formula & symmetry & system & functional & remark & result \\
\hline
amorphous MoO$_{3}$ with 4.1 × 10¹⁴ OH/cm² (model of Mo native oxide) & - & reaction C6H11O* + H* → C6H12O at a full inhibitor layer of 3-hexyne (bound by hexyne + H* → C6H11*; 2.7 per nm²), 1.46 nm² cell & transition-state theory on HSE06-D3(BJ)//r²SCAN+rVV10 & r2SCAN+rVV10 missed its lab check on layers' densities and losses; one patch of a glass that a learned potential made; the reference surface relaxed to a lower form & k$_{B}$ T² d ln k$_{fwd}$/dT at 250 °C 1.23 eV; log10 of the forward reaction rate constant in s⁻¹, T = 250 °C 1.0; log10 of the back-reaction rate constant in s⁻¹ at 250 °C 9.5; E$_{a}$,des of the gaseous product at 250 °C (Arrhenius) 1.54 eV; log10 of the desorption rate constant of the gaseous product in s⁻¹ at 250 °C 4.0 \\
HfZrO$_{4}$ & P2$_{1}$ & Ge$_{\mathrm{Zr}}$ center, an ordered alloy & HSE06 & the carriers may be the host's own; a charge may not be stable & most positive stable charge 2 e \\
Ni$_{3}$Si & Pm-3m & substitutional Ni on the Si sublattice paired with a single Si vacancy & r2SCAN & not checked against measurements; uses lower magnetic states in which it wasn't relaxed & migration activation volume 2.6 Å³; harmonic transition state theory (hTST) attempt frequency 76 THz; magnitude of the unstable-mode frequency at the saddle point 3.8 THz \\
3C polytype of SiC (F-43m) with phosphorus substituting for 3.7% of the carbon at a dopant density of 1.8×10²¹ cm⁻³ & - & periodic array of neutral dopants, at the undoped r2SCAN lattice, no spin-orbit coupling & TASK on r²SCAN geometries & not checked against measurements & free-electron count per dopant 1 \\
β-Si$_{3}$N$_{4}$ & - & V$_{\mathrm{Si}}$ center, charge 0, spin 1, about Cs symmetry, nucleus: N with 3 Si at 1.74 Å, 2.79 Å from the atom with the most spin, mean of 2 alike & HSE06 & - & ¹⁴N Fermi contact hyperfine constant 2.12 MHz; axial part b of the ¹⁴N hyperfine interaction (A∥ = a$_{iso}$ + 2b) 0.86 MHz; ¹⁴N quadrupole coupling constant e²qQ/h -2.28 MHz; asymmetry of the EFG tensor 0.06; integrated spin magnetization in the atom's Voronoi volume 0.029 electrons; site-projected net spin of s character (PAW sphere) 0.002 electrons \\
hydroxylated monoclinic HfO2(-111), with 2.3 terminal OH and 2.3 bridging OH per nm² & - & gain peak (mostly the symmetric C-H stretch of CH2 bonded to C and S) in the infrared difference spectrum (after less before, reacting groups only, field normal to the surface, 20 cm-1 line width) of the step OH* + EtSH → SEt* + H2O, 1.3 nm² cell & r²SCAN+rVV10 & such values missed their lab check in r2SCAN+rVV10; the product may have lower forms & harmonic frequency ω 3041 cm⁻¹ \\
CHCHC* → CHC* + CH* on the Si-terminated TiSi(210) surface (b < c < a) & - & - & RPBE//rev-vdW-DF2 & not checked against measurements & surface reaction energy ΔE, each adsorbate in its own cell 0.66 eV \\
pristine W(100) & - & one impact of a neutral 25 eV He atom, incident along the normal, on a line that passes 0.42 Å from W at the top and 1.76 Å from W 1.5 Å below the top, slab at 0 K, depths below the host's highest atom, negative above it & r²SCAN molecular dynamics & one trajectory, not a mean & slab KE at t = 0.4 fs 0.00 eV; slab KE at t = 2.2 fs 0.00 eV; slab KE at t = 4.1 fs 0.00 eV; slab KE at t = 6 fs 0.00 eV; slab KE at t = 8.5 fs 0.34 eV; slab KE at t = 11 fs 1.45 eV \\
the gas-phase reaction Ta(CH3)3Cl2 → Ta(CH3)3Cl + Cl & - & - & a collision-limit estimate on CCSD(T)//PBE0-D3(BJ) with Lindemann falloff & not checked against measurements & decadic logarithm of the maximum rate coefficient in s⁻¹ at 300 °C in 100 Pa of N$_{2}$ -20.2 \\
H-terminated Si(111) (one H per surface Si atom) & - & band of the Hf-N stretch of N bonded to two C and Hf (mixed with the rock of CH3 bonded to C; skeletal bend at N bonded to two C and Hf; 2 modes per cell) at the reacting site after the step Si-H* + Hf(NEtMe)4 → Si-Hf(NEtMe)3* + HNEtMe, 1.2 nm² cell & r²SCAN+rVV10 & the product may have lower forms & bond length averaged over the stretching bonds 2.011 Å; Cartesian force constant of the bonded pair projected onto the bond axis 19.7 eV/Å²; fraction of the band's vibrational character from the assigned motion 30 % \\
V_O near the a-ZrO$_{2}$/a-Al$_{2}$O$_{3}$ interface & - & 3.1 Å into the amorphous ZrO2 from interface 2, at a site bonded to 2 Zr, Fermi level at the VBM of amorphous ZrO2, against O2 molecules & HSE06 & one site in one model; not converged with the cell's size; not checked against measurements & formation energy of the defect with charge q = 0 6.64 eV \\
glassy InGaZnO$_{4}$ & - & Ga atom (neighbours O at 1.83, 1.85, 1.86 and 1.92 Å; nearest metal Zn at 2.89 Å; 6.32 Å from the defect) at an O vacancy holding one H (charge 0; as H on metal; the missing O was bonded to 3 In and 1 Zn; nearest metals In at 2.1 Å, Zn at 2.3 Å, In at 2.5 Å, In at 2.8 Å and Ga at 3.0 Å) & HSE06 on r²SCAN geometries & not checked against measurements; a learned potential made the glass; this method's Ga and In couplings were 30 to 70% too small in two measured radicals; the isotropic part lacks core polarization; this form is never the stable one in HSE06 & ⁶⁹Ga isotropic hyperfine coupling constant -37.0 MHz; gallium-69 principal hyperfine value of least magnitude -26.7 MHz; intermediate-magnitude principal value of the ⁶⁹Ga hyperfine tensor -42.1 MHz; largest-magnitude principal value of the ⁶⁹Ga hyperfine tensor -42.4 MHz \\
bare Mo(110) surface & - & C atom (bonded to 3 H and Si; one of 4 alike) of intact adsorbed SiMe3(NHSiMe3), coverage 0.89 per nm² & r²SCAN ΔSCF on r²SCAN+rVV10 geometries & not checked against measurements; the hole is probably overscreened in this small cell; a charge-transfer final state, so the main line may lie higher & core-level C 1s binding-energy shift (relative to C bonded to 3 H and Si in gaseous SiMe3(NHSiMe3), after adding the adsorbate-free surface's work function) 0.20 eV; final-state (screening) part of the C 1s shift (relative to C bonded to 3 H and Si in gaseous SiMe3(NHSiMe3), after adding the adsorbate-free surface's work function) -1.43 eV \\
aqueous conversion of [Ta(H2PO4)2(OH)3(H2O)] (octahedral, singlet, ligand bound by 2 phosphoryl O, protonated at phosphoryl O ×4) to [Ta(H2PO4)2(OH)3] (octahedral, singlet, ligand bound by 3 phosphoryl O, protonated at phosphoryl O ×4) & - & balanced by liquid water; ligand, in any protonation state: phosphate & LC-ωPBE-D3(BJ)/SMD//B3LYP-D4 with no outer waters & not checked against measurements & standard Gibbs energy difference (products − reactants) at 25 °C 20.4 kJ mol⁻¹ \\
the gas-phase reaction LiH → Li + H & - & - & ωB97M(2)//PBE0-D3(BJ) & not checked against measurements & BDE_298 234.2 kJ mol⁻¹ \\
the aqueous cleavage of the Si-Si bond of Si(SiH3)(OH)2-SiH3 (a cluster model of silicon) by HF2⁻ & - & 3 further explicit waters, etchant at 1 mol/L, associative path & ωB97M-V/SMD//B3LYP-D4 & this method missed its lab check & electronic energy of the pre-reaction complex with respect to the separated reactants -45.3 kJ mol⁻¹; electronic energy of the first transition state (Si–F bond formation with 2 hydrogen transfers) with respect to the isolated reactants -21.0 kJ mol⁻¹; relative electronic energy of the first intermediate (adduct, separated reactants = 0) -38.4 kJ mol⁻¹; electronic energy of TS2 (Si–Si bond cleavage) relative to separated reactants -19.0 kJ mol⁻¹; E$_{el}$(INT2, bond cleaved, new group on the center) − E$_{el}$(separated reactants) -18.8 kJ mol⁻¹; electronic energy of the third transition state (hydrogen transfer) with respect to the separated reactants -12.8 kJ mol⁻¹ \\